Computed values

compound & system & method & remark & ¹⁷O quadrupolar coupling constant C_Q [MHz] \\
\hline
a-InGaZnO$_4$ (low density, 5.53 g/cc) & O atom (bonded to 2 In and 1 Zn; 3.60 Å from the defect) at an O vacancy holding two H (charge 0; as two H on metals; the missing O was bonded to 2 In and 1 Zn; nearest metals In at 2.0 Å, Zn at 2.1 Å, In at 2.1 Å, Zn at 3.6 Å and Zn at 3.6 Å) & HSE06 on r2SCAN geometries & such values missed their lab check; a learned potential made the glass & 5.48 \\